First-principles data

At the r²SCAN+D4 level, BePr3PSe4 (space group P-43m) (at 1 GPa) shows an electronic density of states at the Fermi level N(EF) of 2.540 states/eV per atom, a spin polarization near the Fermi level of 99.45 % and a maximum atom-resolved spin moment of 1.916 μB.
At the vdW-DF-cx level, the cobalt nickel silicide CoNiSi (space group F-43m) shows an electronic density of states at the Fermi level N(EF) of 1.614 states/eV per atom, an average vF of 1.754 10⁵ m/s, a spin polarization near the Fermi level of -62.91 % and a maximum atom-resolved spin moment of 0.978 μB.
At the r²SCAN level, the manganese gold indium carbide Mn6AuInC2 (space group P4/mmm) shows an electronic density of states at the Fermi level N(EF) of 0.415 states/eV per atom, a spin polarization near the Fermi level of -11.51 % and a maximum atom-resolved spin moment of 3.042 μB.
At the GGA-PBE level, ordered Zr0.5Hf0.5Cu (space group Pmma) (remark: doubtful: the k-mesh, or the interpolation on it, may be too coarse) shows an electronic density of states at the Fermi level N(EF) of 0.958 states/eV per atom.
According to GGA-PBE, the copper iron carbide CuFe7C2 (space group P4/mmm) (biaxial ε∥ = -0.5%, (001) plane) has an electronic density of states at the Fermi level N(EF) of 0.516 states/eV per atom, a spin polarization near the Fermi level of -27.54 % and a maximum atom-resolved spin moment of 2.911 μB.
According to GGA-PBE, CoSb6Te2 (space group P-62m) (at 4 GPa) (remark: doubtful) has an electronic density of states at the Fermi level N(EF) of 0.630 states/eV per atom.
At the DFT-LDA level, ordered GaP0.5Sb0.5 (space group P3m1) (same cell size and shape as Ga2AsSb) shows an electronic density of states at the Fermi level N(EF) of 0.081 states/eV per atom.
At the r²SCAN level, HfCoNiSi2 (space group I-4m2) shows an electronic density of states at the Fermi level N(EF) of 0.410 states/eV per atom, a spin polarization near the Fermi level of 1.39 % and a maximum atom-resolved spin moment of 0.834 μB.
According to PW91, GeSe (space group P63/mmc) has an electronic density of states at the Fermi level N(EF) of 0.136 states/eV per atom.
At the DFT-LDA level, intermetallic AuCuSn2 (space group Imm2) shows an electronic density of states at the Fermi level N(EF) of 0.287 states/eV per atom.
According to WC, the cadmium gold phosphide CdAuP3 (space group C2/m) (biaxial ε∥ = -1%, (010) plane) has an electronic density of states at the Fermi level N(EF) of 0.222 states/eV per atom, a strain energy of 1.337 meV per atom and a ⟨σ∥⟩ (tension positive) of -1.113 GPa.
At the LDA (VWN) level, intermetallic Mn2FeCo (space group P4/mmm) ([001] axis strained uniaxially by -1%) shows an electronic density of states at the Fermi level N(EF) of 1.084 states/eV per atom, an average vF of 2.105 10⁵ m/s, a spin polarization near the Fermi level of 70.55 % and a maximum atom-resolved spin moment of 2.104 μB.